Task: estimate the r2SCAN+rVV10 with HSE06 band edges result for RbErS2 (10-14)/tetragonal BaTiO3 (210) (remark: 4f levels left out).
Answer: valence band offset Ev(RbErS2) − Ev(BaTiO3) 0.935 eV and conduction band offset Ec(RbErS2) − Ec(BaTiO3) 0.813 eV